First-principles data

| Formula | Symmetry | Case | Method | Smallest-magnitude principal ⁹Be hyperfine value [MHz] | Intermediate-magnitude principal ⁹Be hyperfine value [MHz] | Principal ⁹Be hyperfine coupling largest in magnitude [MHz] |
|---|---|---|---|---|---|---|
| C | Fd-3m | Be on C's site next to Be on C's site, charge 0, spin 1, about C3v symmetry, nucleus: Be with 6 C at 1.60 to 2.04 Å and 1 Be at 1.86 Å, part of the defect, 3.12 Å from the atom with the most spin | HSE06 hybrid DFT | -0.15 | -0.15 | 1.35 |